Simulation summary

We ran HSE on Zn substituting for Li in NaLiPo (P4/nmm) (1 in 8) and found that its theoretical widest gap near the Fermi level is 1.081 eV and its theoretical gap between filled and empty levels is 0.000 eV.

We ran HSE on a Th_K^{0} center (4-fold site) in K4ThO4 (C2/m) (supercell size: 27 atoms) (remark: doubtful: a hybrid seldom loses a moment, so this one has probably kept a false state from its start) and found that its theoretical widest gap near the Fermi level is 2.583 eV, its theoretical gap between filled and empty levels is 0.000 eV, its net spin moment of the cell is 0.000 μB and its largest spin moment on one atom is 0.000 μB.